Calculated properties

* Fe$_{3}$Pt (P2/m): DFT-PBEsol average nearest-neighbor distance at the 8-coordinate Pt site 2.576 Å